{"formula": "rhombohedral GaSbTe3", "sg": "R3m, rhombohedral", "case": "lead-on-gallium substitution (PbGa), 25% Pb", "xc": "PBE+D3(BJ)", "cell length a [Å]": 4.172, "unit-cell parameter c [Å]": 29.16, "⟨d_NN⟩ (dopant site, 6-fold coordination) [Å]": 3.087, "volumetric strain based on volume per atom [%]": 3.296}
{"formula": "alpha-SnO", "sg": "P4/nmm, tetragonal", "case": "nitrogen-on-oxygen substitution (NO), under +1.2% of biaxial strain in the (001) plane, 6.25% N", "xc": "PBE+D3(BJ)", "cell length a [Å]": 3.883, "unit-cell parameter c [Å]": 4.701, "⟨d_NN⟩ (dopant site, 4-fold coordination) [Å]": 2.189, "volumetric strain based on volume per atom [%]": -0.377}
{"formula": "tetragonal HfZrGe2O8", "sg": "I-4, tetragonal", "case": "silicon-on-germanium substitution (SiGe) (site 1 of 2), 1 in 4", "xc": "PBE", "cell length a [Å]": 4.867, "unit-cell parameter c [Å]": 10.63, "⟨d_NN⟩ (dopant site, 4-fold coordination) [Å]": 1.681, "volumetric strain based on volume per atom [%]": -1.522}
{"formula": "hexagonal IrAl3", "sg": "P6_3/mmc, hexagonal", "xc": "PBE", "cell length a [Å]": 4.298, "unit-cell parameter c [Å]": 7.798, "experiment": "c = 7.756 Å (Na3As type)"}
{"formula": "monoclinic HfSi3O8", "sg": "C2/m, monoclinic", "xc": "PBEsol", "cell length a [Å]": 8.569, "lattice parameter b [Å]": 5.738, "unit-cell parameter c [Å]": 4.357, "conventional unit-cell parameter β [°]": 92.39}
{"formula": "trigonal CuGaSSe", "sg": "P3m1, trigonal", "xc": "PBE", "cell length a [Å]": 3.928, "unit-cell parameter c [Å]": 6.400, "volumetric mass density [g/cc]": 4.744, "⟨d_NN⟩ [Å]": 2.345, "separation of the closest pair of atoms [Å]": 2.315}
{"formula": "rhombohedral Sb2Te3", "sg": "R-3m, rhombohedral", "case": "chlorine-on-tellurium substitution (ClTe) (6-fold site), 1 in 21", "xc": "PBE+D3(BJ)", "cell length a [Å]": 4.294, "unit-cell parameter c [Å]": 29.75, "⟨d_NN⟩ (dopant site, 6-fold coordination) [Å]": 3.168, "volumetric strain based on volume per atom [%]": -0.371}
{"formula": "monoclinic InGa3Al2N6", "sg": "Cm, monoclinic", "xc": "r2SCAN", "cell length a [Å]": 11.85, "lattice parameter b [Å]": 3.208, "unit-cell parameter c [Å]": 7.644, "conventional unit-cell parameter β [°]": 105.0}